Simulation summary

According to HSE06 hybrid DFT, tetragonal Cs₂H₄Mg (space group I4/mmm) ((100) biaxial strain, ε = +2.4%) has a calculated E_gap of 3.88 eV.
At the PBE0 level, trigonal Al₂InNP₂ (space group P3m1) (P = 8 GPa) shows a calculated E_gap of 1.77 eV.
At the DFT-LDA level, rhombohedral F₆MoRb (space group R-3) shows a calculated E_gap of 0.00 eV.
According to evGW0@r2SCAN, tetragonal ordered In₀.₅Sc₀.₅N (space group I-42d) has a calculated E_gap of 2.77 eV.
At the HSE06+D3(BJ) level, rhombohedral Ga₂S₃Sb₂Te₃ (space group R-3m) shows a calculated E_gap of 0.00 eV.
According to HSE06 hybrid DFT, orthorhombic AlGaN₃Sc (space group Imm2) ([010] axis strained uniaxially by +1.5%) has a calculated E_gap of 2.98 eV.
At the HSE06 hybrid DFT level, CuInTe2 (space group I-42d) (+3.6% shear strain between [110] and [001]) shows a calculated E_gap of 0.95 eV. Experiment gives unstrained CuInTe2 (chalcopyrite, I-42d) a band gap of 0.96 eV (300 K).
According to r2SCAN meta-GGA, triclinic Bi₇O₁₂Sb (space group P1) has a calculated E_gap of 2.58 eV.
At the HSE06 hybrid DFT level, In2Al3N5 (space group I-4m2) shows a calculated E_gap of 2.64 eV.
According to rev-vdW-DF2, tetragonal TiWZn₄ (space group P4/mmm) has a calculated E_gap of 0.00 eV.
According to HSE06 hybrid DFT, ilmenite-type Cl₃MnNa ((11-20) biaxial strain, ε = -1.5%) has a calculated E_gap of 5.23 eV.
At the HSE06 hybrid DFT level, monoclinic O₁₂SiSn₅ (space group Cm) shows a calculated E_gap of 3.25 eV.
According to r2SCAN meta-GGA, cubic AlCdRh₂ (space group Fm-3m) has a calculated E_gap of 0.00 eV.
According to HSE06 hybrid DFT, orthorhombic AgAu₅Ca₂Ga₄ (space group Immm) has a calculated E_gap of 0.00 eV.
According to DD-r2SCANH, KHClI (space group Pm) (at 2 GPa) has a calculated E_gap of 6.04 eV.
At the r2SCAN meta-GGA level, orthorhombic NbTi₂ (space group Cmcm) shows a calculated E_gap of 0.00 eV. When NbTi2 (phase not stated) is measured, the band gap is 0 eV (a metal, no gap).
At the LDA (VWN) level, cubic HfMgPtZn (space group F-43m) ((001) biaxial strain, ε = +0.75%) shows a calculated E_gap of 0.00 eV.
According to RS-DDH, GaAl2P3 (space group Imm2) has a calculated E_gap of 2.22 eV.
According to HSE06 hybrid DFT, rhombohedral Ag₂CaGe (space group R-3m) has a calculated E_gap of 0.00 eV.
According to r2SCAN+rVV10, tetragonal CuGaSc₂ (space group P4/mmm) has a calculated E_gap of 0.00 eV.
According to DD-r2SCANH, monoclinic As₂H₃Li₃ (space group Pm) has a calculated E_gap of 3.28 eV.
At the HSEsol level, tetragonal IrMo₆Pt (space group P4/mmm) shows a calculated E_gap of 0.00 eV.
At the r2SCAN0 level, CaCu2O4 (space group I41/a) (on the lattice of SrCu2O4) shows a calculated E_gap of 2.95 eV.
At the DFT (PBEsol) level, CaCoPH (space group R-3m) shows a calculated E_gap of 0.00 eV.